Pr2Zr2O5S2 in I4/mmm, No. 139 / DFT-PBEsol / volumetric mass density: 5.402 g cm⁻³ / mean nearest-neighbour (NN) spacing: 2.268 Å / a: 3.963 Å / c: 23.82 Å / average of the 5 shortest interatomic distances from the Zr site: 2.042 Å
Ba2MgSe2Cl2 in I4/mmm, No. 139, constrained to the Ba2MgS2Cl2 lattice / evGW0@r²SCAN / calculated minimum vertical band gap: 3.938 eV
Bi12SnO20 in I23, No. 197, -3.6% [111] uniaxial strain / DFT-PBEsol / energy relative to the unstrained structure: 4.552 meV/atom / uniaxial stress (tension positive): -2.468 GPa
TiRuTe in F-43m, No. 216, constrained to the ZrRuTe lattice / evGW0@r²SCAN / calculated minimum vertical band gap: 0.645 eV